Simulation summary

With the Bethe-Salpeter equation (on r2SCAN's bands), we obtain for Tl3VO4 in #217 a binding energy of the lowest singlet exciton by the Bethe-Salpeter equation of 0.287 eV, a height of the first bright exciton above the lowest singlet of 0.000 meV, a total oscillator strength of the first bright exciton of 8.58 per nm³, a best-polarised oscillator strength of the first bright exciton of 8.6 per nm³ and a height of the lowest singlet exciton above the lowest triplet of 208.2 meV.

Calculations on GeF2 in P212121 with r2SCAN+D4 yield a density of 3.91 g/cm³ and an energy above competing phases of 11 meV/atom. Experiment gives it a density of 3.64 g/cm³ (orthorhombic, 298 K).

Calculations on TaTeSe in #156 with r2SCAN+rVV10 yield a volume of 25 Å³ per atom.

With linear response in PBEsol, we obtain for Zr2ReAg in #123 an electron-phonon coupling λ of 0.70.

Calculations on ZnIn2Te4 in #82 with r2SCAN+rVV10 yield a density-of-states mass of the electrons of 0.15 mₑ, an electron mass in the lightest direction of 0.14 mₑ, an electron mass in the heaviest direction of 0.20 mₑ, an electrons' distance to the next band at their edge of 0.40 eV, a density-of-states mass of the holes of 1.28 mₑ and a hole mass in the lightest direction of 0.47 mₑ.

With r2SCAN, we obtain for TiNbMo4 in #123 a resistivity at 300 K of 7 μΩ cm.

With r2SCAN, we obtain for CoNi2BeSi2 in #164 a volume of 10 Å³ per atom.

Calculations on PNS2 in #1 with r2SCAN+rVV10 yield a formation energy of -0.1 eV per atom.

Calculations on La2Lu3Pd2Ag2 in I4/mmm (element: La) with PBEsol, harmonic yield a lowest optical phonon at Γ (negative if imaginary) by PBEsol of 31 cm⁻¹, a highest phonon at Γ without the LO shift by PBEsol of 135 cm⁻¹, a lowest phonon among the waves that double the cell (negative if imaginary) by PBEsol of 15 cm⁻¹, a most imaginary phonon (negative, or 0 if there is none) by PBEsol of 0 cm⁻¹, a top of the phonon spectrum by PBEsol of 137 cm⁻¹ and a mean phonon frequency by PBEsol of 81 cm⁻¹.

Calculations on Ti4CCl4 in #164 with optB86b-vdW yield a net magnetic moment of 0.0 μB per atom.

Calculations on CoPS in Pmn21 with r2SCAN yield a net magnetic moment of 0.0 μB per atom.

Calculations on Na2NiP2 in Cmcm with HSE06 yield a calculated least direct gap of 1.28 eV.